Simulation summary

Task: estimate the r²SCAN+rVV10 result for C-Si-N glass (28 at.% Si and 18 at.% N, balance C, 2.683 g/cm3) (remark: a learned potential made the glass; the alloy has partly unmixed).
Answer: Cahill-Pohl minimum thermal conductivity at 300 K 1.7 W/(m K), Cahill-Pohl minimum thermal conductivity at high temperature 2.8 W/(m K), longitudinal speed of sound 10.8 km/s and transverse speed of sound 6.45 km/s

Task: estimate the r²SCAN+rVV10 result for La0.95Zr0.05O1.52 glass (remark: a learned potential made the glass).
Answer: Cahill-Pohl minimum thermal conductivity at 300 K 0.67 W/(m K), Cahill-Pohl minimum thermal conductivity at high temperature 0.71 W/(m K), longitudinal speed of sound 4.28 km/s and transverse speed of sound 2.15 km/s

Q: What does r²SCAN+rVV10 give for Se0.91Ga0.09 glass (remark: a learned potential made the glass; its conductivities tend to be high)?
A: The Cahill-Pohl minimum thermal conductivity at 300 K is 0.24 W/(m K), the Cahill-Pohl minimum thermal conductivity at high temperature is 0.25 W/(m K), the longitudinal speed of sound is 2.08 km/s and the transverse speed of sound is 1.10 km/s.

Q: What does r²SCAN+rVV10 give for Sn0.79Si0.13Zn0.08O1.92 glass (remark: a learned potential made the glass)?
A: The Cahill-Pohl minimum thermal conductivity at 300 K is 0.93 W/(m K), the Cahill-Pohl minimum thermal conductivity at high temperature is 1.0 W/(m K), the longitudinal speed of sound is 5.03 km/s and the transverse speed of sound is 2.61 km/s.